First-principles data

| crystal | space group | case | method | nearest-neighbour Ti–O distance, charge state +4 [Å] | nearest-neighbour Ti–O distance, charge state +3 [Å] | nearest-neighbour Ti–O distance, charge state +2 [Å] | nearest-neighbour Ti–O distance, charge state +1 [Å] | nearest-neighbour Ti–O distance, charge state 0 [Å] | nearest-neighbour Ti–O distance, charge state -1 [Å] |
|---|---|---|---|---|---|---|---|---|---|
| cubic scandium(III) oxide | Ia-3, no. 206 | Ti in an interstitial position (Ti_i) | DFT-HSE06 | 1.91 | 1.99 | 2.10 | 2.15 | 2.15 | 2.18 |